With PBEsol ΔSCF on r²SCAN+rVV10 geometries, we obtain for a Sn atom (in C4H12N2Sn; bonded to 2 N, and to 2 O of the surface) of the adsorbed product of the step O-H* + O-Sn(NMe2)3* → (O)2Sn(NMe2)2* + HNMe2 (earlier: Sn(NMe2)4 binds at O-H and loses NMe2 as HNMe2) on non-crystalline InGaZnO4 carrying 6.9 OH per nm² of surface (adsorbed at an areal density of 0.86/nm²) (remark: its lab check passed, but had no case like this; one small patch, and a learned potential made the glass; the surface is metastable, as it has a lower form; its calibration, in a metal, may not carry over; the product may have lower forms) a Sn 3d5/2 binding energy (referenced to the vacuum level of the adsorbate-free surface, calibrated to one measured line) of 490.68 eV.